Formula & System & Functional & Remark & Standard reduction potential vs SHE [V] \\
\hline
aqueous half-reaction [CrOF4(OH)]⁻ + 3 H⁺ + 3 e⁻ ⇌ [CrF4(H2O)2]⁻ & - & r2SCAN-D4/SMD//B3LYP-D4 with no outer waters & the same calculation in ωB97M-V/SMD missed its lab check; the method's mean absolute error on like measurements is 0.26 V & 1.48 \\
the aqueous half-reaction [WO2(OH)2(H2O)2] + e⁻ ⇌ [WO(OH)4(H2O)]⁻ & - & r2SCAN-D4/SMD//B3LYP-D4 with 12 explicit outer waters & the method's mean absolute error on like measurements is 0.30 V & -1.03 \\
the aqueous half-reaction [CrF3(H2O)3] + e⁻ ⇌ [CrF3(H2O)]⁻ + 2 H2O & - & ωB97M-V/SMD//B3LYP-D4 with no outer waters and a literature proton hydration energy & this method missed its lab check; the method's mean absolute error on like measurements is 0.49 V; a structure keeps a stray imaginary mode & -0.67 \\
aqueous half-reaction [MoOF3(OH)2]²⁻ + H⁺ + e⁻ ⇌ [MoF3(OH)3]²⁻ & - & r2SCAN-D4/SMD//B3LYP-D4 with no outer waters & the same calculation in ωB97M-V/SMD missed its lab check; the method's mean absolute error on like measurements is 0.26 V; a species may have a lower form & -0.69 \\
aqueous half-reaction [SnCl(H2O)5]³⁺ + 2 e⁻ ⇌ [SnCl(H2O)3]⁺ + 2 H2O & - & ωB97M-V/SMD//B3LYP-D4 with no outer waters and a literature proton hydration energy & this method missed its lab check; the method's mean absolute error on like measurements is 0.49 V & 1.23 \\
aqueous half-reaction [MoO3Cl2(H2O)]²⁻ + H⁺ + e⁻ ⇌ [MoO2Cl2(OH)]²⁻ + H2O & - & ωB97M-V/SMD//B3LYP-D4 with 12 explicit outer waters & the method's mean absolute error on like measurements is 0.19 V & 0.07 \\
aqueous half-reaction [Co(C2H3N3)(H2O)5]³⁺ + e⁻ ⇌ [Co(C2H3N3)(H2O)5]²⁺ & ligand, in any protonation state: 1,2,4-triazole & ωB97M-V/C-PCM//B3LYP-D4 with no outer waters and a literature proton hydration energy & the same calculation in ωB97M-V/SMD missed its lab check & 3.02 \\
aqueous half-reaction [Cu(CH3S)(H2O)4]⁺ + e⁻ ⇌ [Cu(CH3S)(H2O)2] + 2 H2O & ligand, in any protonation state: methanethiolate & PBE0-D3(BJ)/SMD//B3LYP-D4 with 12 explicit outer waters & the method's mean absolute error on like measurements is 0.19 V; a structure keeps a stray imaginary mode & 0.36 \\
coupled transfer of 2 e⁻ and 2 H⁺ to the [Au(OH)$_{4}$]⁻ anion in water to form [Au(OH)$_{2}$]⁻ plus 2 H$_{2}$O & - & LC-ωPBE-D3(BJ)/SMD//B3LYP-D4 with no outer waters & the same calculation in ωB97M-V/SMD missed its lab check; the method's mean absolute error on like measurements is 0.44 V & 1.15 \\
the aqueous half-reaction [Cr(OH)2(H2O)4]⁺ + H⁺ + e⁻ ⇌ [Cr(OH)(H2O)4]⁺ + H2O & - & ωB97M-V/SMD//B3LYP-D4 with 12 explicit outer waters & the method's mean absolute error on like measurements is 0.19 V & -0.35 \\
aqueous half-reaction [Cu(CHN4)(H2O)4]⁺ + e⁻ ⇌ [Cu(CHN4)(H2O)2] + 2 H2O & ligand, in any protonation state: tetrazolate & r2SCAN-D4/SMD//B3LYP-D4 with no outer waters and a literature proton hydration energy & the same calculation in ωB97M-V/SMD missed its lab check; the method's mean absolute error on like measurements is 0.26 V; a structure keeps a stray imaginary mode & 0.33 \\
the aqueous half-reaction [VOCl(OH)(H2O)3]⁺ + H⁺ + e⁻ ⇌ [VOCl(H2O)4]⁺ & - & r2SCAN-D4/SMD//B3LYP-D4 with no outer waters & the same calculation in ωB97M-V/SMD missed its lab check; the method's mean absolute error on like measurements is 0.26 V & 0.85 \\
aqueous half-reaction [Cu(C3H10N2)(H2O)3]²⁺ + e⁻ ⇌ [Cu(C3H10N2)(H2O)]⁺ + 2 H2O & ligand, in any protonation state: 1,3-diaminopropane & r2SCAN-D4/SMD//B3LYP-D4 with 12 explicit outer waters & the method's mean absolute error on like measurements is 0.30 V & -0.37 \\
aqueous half-reaction [Ru(C3H4N2)(H2O)5]³⁺ + e⁻ ⇌ [Ru(C3H4N2)(H2O)5]²⁺ & ligand, in any protonation state: pyrazole & ωB97M-V/SMD//B3LYP-D4 with 12 explicit outer waters & the method's mean absolute error on like measurements is 0.19 V & 0.40 \\
the aqueous half-reaction [VO2(H2O)4]⁺ + e⁻ ⇌ [VO(OH)2(H2O)2] + H2O & - & ωB97M-V/C-PCM//B3LYP-D4 with no outer waters and a literature proton hydration energy & the same calculation in ωB97M-V/SMD missed its lab check & 1.20 \\
aqueous half-reaction [Cu(C6H5N3)(H2O)5]²⁺ + e⁻ ⇌ [Cu(C6H5N3)(H2O)2]⁺ + 3 H2O & ligand, in any protonation state: benzotriazole & ωB97M-V/SMD//B3LYP-D4 with 12 explicit outer waters & the method's mean absolute error on like measurements is 0.19 V & 0.30 \\
aqueous half-reaction [RuOF3(OH)(H2O)] + 2 e⁻ ⇌ [RuF3(OH)3]²⁻ & - & LC-ωPBE-D3(BJ)/SMD//B3LYP-D4 with no outer waters and a literature proton hydration energy & the same calculation in ωB97M-V/SMD missed its lab check; the method's mean absolute error on like measurements is 0.44 V & 1.48 \\
half-reaction [Ge(OH)$_{3}$(H$_{2}$O)$_{2}$]⁺(aq) + 2 e⁻ → [Ge(OH)$_{3}$]⁻(aq) + 2 H$_{2}$O & - & ωB97M-V/SMD//B3LYP-D4 with 12 explicit outer waters plus a DLPNO-CCSD(T) correction found without them & the method's mean absolute error on like measurements is 0.09 V & -0.46 \\
aqueous half-reaction [Ce(SO4)2(H2O)5] + H2O + e⁻ ⇌ [Ce(SO4)2(H2O)6]⁻ & ligand, in any protonation state: sulfate & ωB97M-V/SMD//B3LYP-D4 with no outer waters and a literature proton hydration energy & this method missed its lab check; the method's mean absolute error on like measurements is 0.49 V & 1.84 \\
half-reaction [Ti(OH)$_{3}$(H$_{2}$O)$_{3}$]⁺(aq) + H⁺(aq) + e⁻ → [Ti(OH)$_{2}$(H$_{2}$O)$_{4}$]⁺(aq) & - & ωB97M-V/SMD//B3LYP-D4 with no outer waters & this method missed its lab check; the method's mean absolute error on like measurements is 0.49 V & -0.05 \\
aqueous half-reaction [VO(OH)(H2O)4]⁺ + e⁻ ⇌ [V(OH)3(H2O)3] & - & ωB97M-V/SMD//B3LYP-D4 with 12 explicit outer waters & the method's mean absolute error on like measurements is 0.19 V & 0.25 \\
aqueous half-reaction [Mn(OH)3(H2O)3] + H⁺ + e⁻ ⇌ [Mn(OH)2(H2O)4] & - & r2SCAN-D4/SMD//B3LYP-D4 with 12 explicit outer waters & the method's mean absolute error on like measurements is 0.30 V & 0.27 \\
aqueous half-reaction [FeCl3(H2O)3] + e⁻ ⇌ [FeCl3(H2O)2]⁻ + H2O & - & ωB97M-V/SMD//B3LYP-D4 with no outer waters and a literature proton hydration energy & this method missed its lab check; the method's mean absolute error on like measurements is 0.49 V & 1.05 \\
aqueous half-reaction [Au(OH)3(H2O)] + 2 H⁺ + 2 e⁻ ⇌ [Au(OH)(H2O)] + 2 H2O & - & LC-ωPBE-D3(BJ)/SMD//B3LYP-D4 with no outer waters & the same calculation in ωB97M-V/SMD missed its lab check; the method's mean absolute error on like measurements is 0.44 V & 1.29 \\